First-principles data

CH3CHOH adsorbed on Ir(111) precovered with 3.1 acac per nm², 1.61 nm² cell, acac: acetylacetonate | rev-vdW-DF2 (remark: the layer rearranges into a higher form than its reference, and a lower one may exist; the layer has a lower arrangement that the search missed; the search may have missed a lower arrangement of the layer) | shortest C–Ir bond length between adsorbate and surface 2.14 Å | shortest O–Ir bond length between adsorbate and surface 2.12 Å | longest intra-adsorbate C-H bond length 1.11 Å | C–C bond length in the adsorbate 1.52 Å | length of the C–O bond in the adsorbed state 1.47 Å | length of the O–H bond in the adsorbed state 1.05 Å